First-principles data

Calculations on the Ga(010)/Nb2O5(111) interface with r2SCAN+rVV10 with HSE06 band edges yield a Schottky barrier Φn of 0.36 eV. Calculations on a film of trigonal PtS2(0001) on hexagonal InN(0001)A with r2SCAN+rVV10 yield a separation work of 1.28 J/m^2 and a shortest film–substrate distance of 1.57 Å. Calculations on a film of 1T'-MoTe2(001) on cubic MnS(100) with r2SCAN+rVV10 (remark: this method failed a lab check: work of separation) yield a separation work of 0.34 J/m^2. Calculations on the junction between In0.1875Al0.625Ga0.1875As0.5P0.5 and Ge on a (110) Ge substrate with HSE06 with spin–orbit coupling yield an Ev(In0.1875Al0.625Ga0.1875As0.5P0.5) - Ev(Ge) of -1.237 eV, a calculated bandgap of In0.1875Al0.625Ga0.1875As0.5P0.5 of 2.035 eV and a calculated bandgap of Ge of 0.716 eV.